Computed values

According to r²SCAN+rVV10 shifted to the HSE06 gap, Tl₃Bi₂PuTe₆ (space group No. 12) has an index of refraction at 589 nm for light polarized 50° from the c-axis of 5.09, an index of refraction at 32° to the b-axis for a wavelength of 589 nm of 5.35 and a refractive index for 589 nm light polarised at an angle of 22° to the a-axis of 5.42.

At the r2SCAN meta-GGA level, α-NaNH₂ shows an energy separation between the two highest valence bands of 0.08 eV.

At the r²SCAN+U level, KPuO2 (space group R-3m) shows a per-atom electron population of the occupied K(3p) states of 5.9, a centre of gravity of the occupied K 3p states with respect to the top of the valence band of -14.90 eV, a per-atom electron population of the occupied Pu(6d) states of 1.2, a centre of gravity of the occupied Pu 6d states with respect to the top of the valence band of -4.20 eV, a per-atom electron population of the occupied Pu(5f) states of 5.3 and a centre of gravity of the occupied Pu 5f states with respect to the top of the valence band of -0.67 eV.

At the r2SCAN meta-GGA level, BaCuInSn₂ (space group No. 44) shows an electronic density of states at the Fermi level N(E_F) of 0.28 per eV per atom.

At the r²SCAN+rVV10 level, Ba₂CuAs₃ (space group No. 69) shows a per-atom electron population of the occupied Ba(5p) states of 6.0, an occupied Ba 5p band center relative to the Fermi level of -13.46 eV, a per-atom electron population of the occupied Cu(3d) states of 9.7, an occupied Cu 3d band center relative to the Fermi level of -3.20 eV, a per-atom electron population of the occupied As(4s) states of 1.8 and an occupied As 4s band center relative to the Fermi level of -10.56 eV.

According to r2SCAN meta-GGA, Li₃Ag(NO₃)₄ (space group No. 155) has an energy separation between the two highest valence bands of 0.00 eV.

At the r2SCAN meta-GGA level, Rh₅Zn₆Ga (space group No. 71) shows an average Bader volume of Rh of 16.7 Å³, an average Bader volume of Zn of 10.9 Å³ and an average Bader volume of Ga of 13.6 Å³.

At the r2SCAN meta-GGA level, LaPt₃Ge (space group No. 99) shows a mean net atomic charge of La from Bader analysis of 1.71 e, a mean net atomic charge of Pt from Bader analysis of -0.73 e and a mean net atomic charge of Ge from Bader analysis of 0.48 e.